At the r2SCAN+rVV10 level, rs-ZnO with 4.17 cation% Na and 4.17 cation% Al (zero stress, one Zn44Na2Al2O48 special quasirandom structure (SQS)) (remark: not checked against measurements) shows a lattice parameter a of 4.253 Å.
At the LDA level, wurtzite GaN with 12.5% Mg and 4.17% W on the cation sublattice (zero stress, one Ga40Mg6W2N48 special quasirandom structure (SQS)) (remark: not checked against measurements) shows a lattice parameter a of 3.191 Å and a c lattice parameter of 5.155 Å.
According to r2SCAN, flat-held layered hexagonal GaN containing As substituents on 2.08% of anion sites (supercell of Ga48N47As, σij = 0 for all components) (remark: not checked against measurements) has a lattice parameter a of 3.313 Å and a c lattice parameter of 4.840 Å.
When W5Si3 (I4/mcm) is measured, a = 9.64 Å (tetragonal). According to PBEsol, pentatungsten trisilicide (space group #140) (structure type: W5Si3) has a lattice parameter a of 9.599 Å and a unit-cell parameter c of 4.927 Å.
At the r2SCAN level, zb-GaN:Sr,Ti with Sr on 4.17% and Ti on 4.17% of cation sites (zero stress, one Ga44Sr2Ti2N48 special quasirandom structure (SQS)) (remark: not checked against measurements) shows a lattice parameter a of 4.546 Å.
According to r2SCAN+rVV10, Cd-substituted wurtzite ZnO (8.33% cation-site substitution) ((0001) film, εxx = εyy = -1%, single SQS cell (Zn44Cd4O48)) (remark: not checked against measurements) has a lattice parameter a of 3.224 Å and a c lattice parameter of 5.290 Å.
According to LDA, ZnO, layered hexagonal, buckling suppressed by constraint, cation-site dopants Na (8.33%) and In (8.33%) (zero stress, one Zn40Na4In4O48 special quasirandom structure (SQS)) (remark: not checked against measurements) has a lattice parameter a of 3.431 Å and a c lattice parameter of 4.436 Å.
According to PBEsol, V/N co-substituted anatase TiO2 with 1 V on the Ti sublattice and 1 N on the O sublattice per 16 f.u. (lowest-energy configuration found, zero stress, space group Pm, axes of the ideal anatase cell with a ≤ b) (remark: not checked against measurements) has a lattice parameter a of 3.760 Å, a cell parameter along the b axis of 3.794 Å, a unit cell parameter c of 9.496 Å, a unit-cell volume per formula unit (V/Z) of 33.86 Å³ and a maximum angular distortion of the unit cell from 90° of 0.2 °.